DFT results

Crystal	Space group	System	Theory	Remark	Result
4H-SiC	P63mc	Sn on Si's site next to a vacancy of Si, in the lowest form on its migration path	HSE	a rival form or path lies close; not checked against measurements	ΔV_rel (q = -2, EF = EV) 13.1 Å³; V_rel (q = -2, EF = CBM) 12.3 Å³
beta-silicon nitride	-	bismuth substituting for silicon, in its lowest form at each charge	r²SCAN	not checked against measurements	ΔV_rel (q = -2, EF = EV) 12.0 Å³; V_rel (q = -2, EF = CBM) 7.4 Å³
monoclinic HfO2	P21/c	interstitial O, in its lowest form at each charge	r²SCAN	not checked against measurements	ΔV_rel (q = -2, EF = EV) 4.2 Å³; V_rel (q = -2, EF = CBM) 2.5 Å³; biaxial strain coefficient of the formation energy ((001) plane, tensile strain positive) in charge state -2, Fermi energy at the valence-band maximum 20 meV/%; ∂E_form/∂ε for [100] uniaxial loading with free lateral relaxation, tensile strain positive, charge -2, Fermi energy at the VBM -18 meV/%
rock-salt ZrN	Fm-3m	Cr on Zr's site	r²SCAN	not checked against measurements	trace of the relaxation volume tensor -5.0 Å³; site-projected magnetic moment at the solute, μ_solute 2.5 μB; ΔM_tot (defective minus pristine cell) 2.4 μB; slope of the defect formation energy versus biaxial strain in the (001) plane (tensile positive) 130 meV/%; dE_f/dε (uniaxial stress ∥ [100], tensile ε > 0) 53 meV/%
IGZO (InGaZnO4)	P2/m	pair made of lithium substituting for zinc and tin substituting for indium, with its cations ordered, in its lowest form at each charge	DD-r2SCAN	not checked against measurements	Ω_rel at q = 0 -4.2 Å³; biaxial strain coefficient of the formation energy, (001) plane, tensile strain positive, charge state q = 0 55 meV/%; ∂E_form/∂ε for [100] uniaxial loading with free lateral relaxation, tensile strain positive, charge 0 15 meV/%
wurtzite GaN	P63mc	Zr on Ga's site, in its lowest form at each charge	HSE	not checked against measurements	ΔV_rel (q = +1, EF = EV) 7.8 Å³; V_rel (q = +1, EF = CBM) 13.9 Å³; biaxial strain coefficient of the formation energy ((001) plane, tensile strain positive) in charge state +1, Fermi energy at the valence-band maximum -208 meV/%; ∂E_form/∂ε for [100] uniaxial loading with free lateral relaxation, tensile strain positive, charge +1, Fermi energy at the VBM -71 meV/%
HZO (HfZrO4)	Pc	pair made of aluminum substituting for hafnium and carbon substituting for oxygen, an ordered alloy, in its lowest form at each charge	r²SCAN	not checked against measurements	ΔV_rel (q = +3, EF = EV) 4.8 Å³; V_rel (q = +3, EF = CBM) 11.0 Å³; biaxial strain coefficient of the formation energy ((001) plane, tensile strain positive) in charge state +3, Fermi energy at the valence-band maximum -129 meV/%; ∂E_form/∂ε for [100] uniaxial loading with free lateral relaxation, tensile strain positive, charge +3, Fermi energy at the VBM -79 meV/%
rhodium metal (Rh)	-	substitutional vanadium atom	r²SCAN	the same calculation in PBEsol missed its lab check	trace of the relaxation volume tensor -0.9 Å³; slope of the defect formation energy versus biaxial strain in the (111) plane (tensile positive) 23 meV/%; dE_f/dε (uniaxial stress ∥ [100], tensile ε > 0) 6 meV/%
alpha-quartz silicon dioxide	P3221	vanadium substituting for silicon, in its lowest form at each charge	DD-r2SCAN	not checked against measurements	ΔV_rel (q = -1, EF = EV) 16.6 Å³; V_rel (q = -1, EF = CBM) -4.1 Å³
diamond-cubic Ge	Fd-3m	Cr on Ge's site, in its lowest form at each charge	DD-r2SCAN	-	Ω_rel at q = 0 2.7 Å³; biaxial strain coefficient of the formation energy, (001) plane, tensile strain positive, charge state q = 0 -16 meV/%; ∂E_form/∂ε for [110] uniaxial loading with free lateral relaxation, tensile strain positive, charge 0 -8 meV/%
bixbyite yttria	-	fluorine substituting for oxygen, in its lowest form at each charge	HSE	not checked against measurements	ΔV_rel (q = -1, EF = EV) 6.2 Å³; V_rel (q = -1, EF = CBM) 1.6 Å³; min. slope of formation energy vs. (001) biaxial tensile strain across orientational variants of the defect, q = -1, EF = VBM -71 meV/%; maximum dE_f/dε over defect orientations for biaxial tensile strain in the (001) plane, q = -1, EF at the VBM -49 meV/%; rate of change of the formation energy with uniaxial-stress tensile strain along [110], q = -1, Fermi energy at the valence band edge, lowest value over orientations -29 meV/%; maximum strain derivative of the defect formation energy over orientations, uniaxial tension along [110], charge state -1, Fermi level at the VBM -15 meV/%
silicon (Si)	-	pair made of a carbon interstitial defect and a hydrogen interstitial defect, in its lowest form at each charge	r²SCAN	-	Ω_rel at q = 0 9.5 Å³; lowest (most negative or least positive) strain derivative of the formation energy among defect orientations, (001) biaxial tension, q = 0 -161 meV/%; largest (most positive or least negative) strain derivative of the formation energy among defect orientations, (001) biaxial tension, q = 0 95 meV/%; lowest slope of formation energy vs. tensile strain among defect orientations, uniaxial stress along [110], charge 0 -81 meV/%; maximum ∂E_form/∂ε over orientations, uniaxial tension along [110] with lateral relaxation, charge state 0 94 meV/%